clean (101̄0) surface of AlN, surface Al atom (bonded to 3 N, and to O of the adsorbate; 0.1 Å above the adsorbate-free surface's top heavy atom) beside reacted EtOH (split into C2H5O (on Al) and H (on N)), coverage 1.08 per nm² | r²SCAN on r²SCAN+rVV10 geometries (remark: other products may be lower) | ground-state q_Bader(Al): 2.43 e | Bader charge on Al in the core-hole state, including the charge of the hole: 2.78 e
WOCl₄ on hydroxylated α-Al₂O₃(0001) with 15.3 bridging OH per nm², coverage 0.73 per nm², intact | rev-vdW-DF2//r²SCAN+rVV10 (remark: not checked against measurements; a bond of the surface opens) | binding energy to the surface (negative if bound): -0.98 eV
fragmentation of gaseous SnF₂(OH) into SnF₂ and OH⁻ upon electron capture | CCSD(T)//ωB97X-D3(BJ) (remark: not checked against measurements) | thermochemical threshold at 0 K: -0.20 eV
cubic AlNi₃ (space group Pm3̄m), Cl interstitial defect (Clᵢ), under 1 bar of Cl2, if no compound forms | DFT-r2SCAN (remark: not checked against measurements; run without spin, though r2SCAN would give the crystal moments; the small cell strains the interstitial, raising its energy) | common logarithm of the equilibrium Cl-to-host atom ratio in solid solution at 100 °C: -60.6 | common logarithm of the equilibrium Cl-to-host atom ratio in solid solution at 400 °C: -35.6 | common logarithm of the equilibrium Cl-to-host atom ratio in solid solution at 800 °C: -24.0
HCOO(a) → CO₂(a) + H(a) on the Rh(111) facet | r²SCAN+rVV10//rev-vdW-DF2 (remark: the same calculation in rev-vdW-DF2 missed its lab check; the slab's lower magnetic state isn't used) | transition-state energy relative to the adsorbed reactant: 0.80 eV
α-cristobalite SiO2(101) with 4.9 single silanols per nm², Si atom (in Cl3H2HfO3Si; bonded to O and 3 Cl) of the adsorbed product of the step Hf-O-H* + SiCl4 → Hf-O-SiCl3* + HCl (earlier: HfCl4 binds at O-H and loses Cl as HCl, then H2O replaces the grafted group's Cl with OH, releasing HCl (three times)), coverage 0.61 per nm² | HSE06 ΔSCF on r²SCAN+rVV10 geometries (remark: not checked against measurements; the product may have lower forms) | ΔBE(Si 2p3/2) vs. gas-phase SiCl₄ (reference Si bonded to 4 Cl): -1.28 eV
mono-Cl-terminated Si(100)-(2×1) (one Cl bonded to each dimer atom), etch step (*Si)SiCl3 → *SiCl + SiCl2(g) (SiCl2 leaving; once the site has reacted with 2 Cl2; Ge in place of one of the site's Si neighbours), 1.18 nm² cell | RPBE//r²SCAN+rVV10 (remark: r2SCAN+rVV10 missed its lab check on barriers; includes the strain of a crowded layer) | forward activation energy: 0.66 eV | reverse activation energy from the adsorbed products: 0.65 eV | effective activation energy Ea,eff (largest uphill climb from any state to a later one, desorption included): 0.66 eV
a-In-Zn-O (cation ratio In:Zn = 1:3), Zn atom (bonded to 5 O; 2.28 Å from the defect) at interstitial H (charge +1; as a hydroxyl; nearest metals Zn at 2.2 Å, Zn at 2.3 Å, In at 2.7 Å, In at 2.8 Å and Zn at 2.9 Å) | DFT-r2SCAN (remark: such values missed their lab check; a learned potential made the glass) | C_Q (e²qQ/h) of ⁶⁷Zn: 17.5 MHz | EFG asymmetry parameter η: 0.82
the gas-phase protolysis WH2Cp2 + HCl → WHCp2Cl + H2 | transition-state theory with Eckart tunneling on PBE0-D3(BJ)//ωB97X-D3(BJ) (remark: the same calculation in ωB97M-V missed its lab check on rates) | log10 k at 100 °C (high-pressure limit, k in cm³ molecule⁻¹ s⁻¹): -29.0 | log10 k at 200 °C (high-pressure limit, k in cm³ molecule⁻¹ s⁻¹): -25.5 | log10 k at 300 °C (high-pressure limit, k in cm³ molecule⁻¹ s⁻¹): -23.2 | log10 k at 400 °C (high-pressure limit, k in cm³ molecule⁻¹ s⁻¹): -21.6
gas-phase reaction ScF3 → ScF2 + F | ωB97M-V//PBE0-D3(BJ) (remark: not checked against measurements) | bond dissociation enthalpy, ΔH_298: 656.5 kJ mol⁻¹ | Gibbs free energy of reaction at 298 K and 1 bar: 616 kJ mol⁻¹ | Gibbs free energy of reaction at 500 K and 1 bar: 587 kJ mol⁻¹ | Gibbs free energy of reaction at 700 K and 1 bar: 559 kJ mol⁻¹
a-InGaZnO (In:Ga:Zn = 1:3:6), O vacancy (charge +1; the missing O was bonded to 1 In, 1 Ga and 1 Zn; nearest metals In at 2.1 Å, Ga at 2.2 Å, Zn at 2.4 Å, Zn at 3.2 Å and Ga at 3.2 Å) | LAK on r²SCAN geometries (remark: not checked against measurements; a learned potential made the glass; it may ionize in a larger cell; this form is never the stable one in HSE06) | standard deviation σ of the entire In, Ga and H hyperfine pattern in ESR: 478.8 mT | RMS field spread σB of the whole In, Ga and H EPR hyperfine pattern about its center of gravity (largest single-nucleus contribution excluded): 26.9 mT | spin participation ratio (as a fraction of a cell of about 150 atoms): 0.042
BHI adsorbed on Mo(321) | r²SCAN+rVV10//rev-vdW-DF2 (remark: the same calculation in rev-vdW-DF2 missed its lab check) | formation energy E_f with respect to gaseous BH₃, HI and H₂: -3.39 eV
the gas-phase dissociative ionization e⁻ + InMe3(C2H4) → InMe3 + C2H4⁺ + 2 e⁻ | CCSD(T)//ωB97X-D3(BJ) (remark: not checked against measurements) | thermochemical threshold at 0 K: 10.74 eV
isolated Sc atom on unsupported graphene with a carbon divacancy | HSE06+rVV10 on r²SCAN+rVV10 geometries (remark: the same calculation in r2SCAN+rVV10 missed its lab check) | Eb at the lowest-energy site, relative to the free atom (positive = bound): 5.66 eV | ETS (through-sheet penetration, free atom = 0): -4.56 eV | most favourable site energy, adatom on the perfect sheet taken as zero: -4.46 eV | energy of the penetration transition state referenced to the adatom on the pristine sheet: -3.36 eV
amorphous-phase InGaZnO₄, In atom (neighbours O at 2.10, 2.13, 2.15, 2.18, 2.29 and 2.31 Å; nearest metal Zn at 3.10 Å; 4.4 Å from the defect) at an O vacancy holding one H (charge 0; as H on metal; the missing O was bonded to 1 In, 1 Ga and 1 Zn; nearest metals Ga at 1.6 Å, In at 1.8 Å, Ga at 2.6 Å, Ga at 3.5 Å and Ga at 3.6 Å) | DFT-r2SCAN (remark: a learned potential made the glass; the structure isn't a minimum in HSE06; this form is never the stable one in HSE06) | s-projected atomic spin population (PAW sphere): 0.003 electrons | spin-up minus spin-down p occupancy of the atom's PAW sphere: 0.000 electrons | atomic d spin population ρd within the PAW radius: 0.001 electrons
gas-phase dissociation CoCp(C2H4)⁺ → Co(C2H4)⁺ + Cp | ωB97M-V//ωB97X-D3(BJ) (remark: not checked against measurements) | 0 K dissociation energy: 3.24 eV